PdCu$_3$ in I4/mmm was studied in PBEsol, where its density of states within about 0.2 eV of the Fermi level equals 0.336 states/eV per atom and its mean Fermi velocity equals 7.784 10⁵ m/s.
Within r2SCAN, a neutral v$_{I}$ center (site 3 of 3) in CuI$_3$ in P-1 (calculated in a cell of 32 atoms) is found to have a density of states within about 0.4 eV of the Fermi level of 0.632 states/eV per atom.
SrPdSb(100) in I4$_1$md (thickness t = 4.5 Å) was studied in LDA, where its work function equals 3.37 eV.
InAlSe$_2$(001) in C2/c (thickness t = 9.8 Å) was studied in HSE06, where its surface energy equals 0.40 J/m².
RbMnVCl6 in P312 was studied in SevenNet-l3i5 (machine-learned potential), where its lowest optical phonon at the zone centre (negative if imaginary) equals 61.26 cm⁻¹.
A Si$_{Ga}$ center in Au$_9$Ga$_2$Bi in P6/mmm (1 of 6 replaced) was studied in r2SCAN, where its density of states within about 0.4 eV of the Fermi level equals 0.296 states/eV per atom.
BrCl2RbSr(101) surface in P4/mbm (9.4 Å slab) was studied in PBEsol, where its electron affinity equals 2.33 eV.
Within r2SCAN, Nb$_5$C$_2$(110) in C2/c (thickness t = 10.0 Å) is found to have a surface energy of 2.80 J/m².
BeCdGe$_2$As$_4$ in I-4 was studied in LDA (remark: doubtful: the gap is so narrow that the bands may be inverted), where its hole mass (harmonic mean over directions) equals 0.053 m_e.
Within r2SCAN+rVV10, TaNb2ReS8 in Imm2, no. 44 is found to have a lattice constant a of 3.271 Å, a lattice constant b of 24.33 Å and a lattice constant c of 5.665 Å.
Within HSE06, Ta substituting for Zr in ZrNb2CN2 in P-3m1 (1 in 4) is found to have a density of states within about 0.4 eV of the Fermi level of 0.318 states/eV per atom.
Cl substituting for Br (2-fold site) in KBr3 in R-3m (1 in 24) was studied in r2SCAN, where its theoretical widest gap near the Fermi level equals 2.236 eV and its theoretical gap between filled and empty levels equals 2.236 eV.
Within PET-OMat-S (machine-learned potential), RhPdCuIn in F-43m is found to have a formation energy of -0.30 eV per atom.
Within r2SCAN+D3(BJ), a neutral v$_{Ga}$ center (site 4 of 4) in Ga$_4$Se$_3$S in Pmn2$_1$ (calculated in a cell of 32 atoms) is found to have a mean outward shift of the defect site's first shell of neighbours of -0.423 Å and a largest shift of a host atom of 0.985 Å.
Within r2SCAN, Ba3Rh3CuIr2Sn6 in F222 is found to have a density of states within about 0.4 eV of the Fermi level of 0.499 states/eV per atom and an energy of mixing from BaRhIrSn2 and BaRhCuSn2 in the I-4m2 structure of -2.343 meV/atom.
In$_3$Ga$_2$As$_2$Sb$_3$(11-20) in R3m (thickness t = 8.8 Å) was studied in LDA, where its electron affinity equals 4.08 eV.